hafnium telluride (HfTe4) (P2_1/m) / DFT (r2SCAN) / mass density: 6.44 g/cc / E_hull (compound itself excluded from the hull): 27 meV/atom / cohesive energy Ec: 3.67 eV/atom
magnesium telluride (MgTe) (F-43m) / vdW-DF3-opt2 / mass density: 3.73 g/cc / E_hull (compound itself excluded from the hull): -421 meV/atom; vs lab value: MgTe (wurtzite, P63mc): density 3.85 g/cm³
CrVO4-type InPO4 / DFT (r2SCAN) / mass density: 4.78 g/cc / E_hull (compound itself excluded from the hull): -60 meV/atom / cohesive energy Ec: 5.09 eV/atom; vs lab value: density 4.9 g/cm³
silver zirconium telluride (Ag4ZrTe4) (P2/m) / r²SCAN+rVV10 / mass density: 7.20 g/cc / E_hull (compound itself excluded from the hull): 89 meV/atom / cohesive energy Ec: 3.48 eV/atom
SrZrO3 (R3m) / r²SCAN+rVV10 / mass density: 5.31 g/cc / E_hull (compound itself excluded from the hull): 53 meV/atom / cohesive energy Ec: 6.90 eV/atom; vs lab value: SrZrO3 (Pnma): density 5.48 g/cm³
thallium lanthanum titanium oxide (TlLaTiO4) (P4/nmm) / r²SCAN+rVV10 / mass density: 7.26 g/cc / E_hull (compound itself excluded from the hull): 27 meV/atom / cohesive energy Ec: 6.28 eV/atom
intermetallic Fe31RhPd32 (I4/mmm) / DFT (r2SCAN) / mass density: 9.89 g/cc / E_hull (compound itself excluded from the hull): 18 meV/atom / cohesive energy Ec: 4.51 eV/atom / DOS at EF: 0.63 per eV per atom
Zr8GeSi7O32 (I-4) / PBE0 / mass density: 5.31 g/cc / E_hull (compound itself excluded from the hull): 70 meV/atom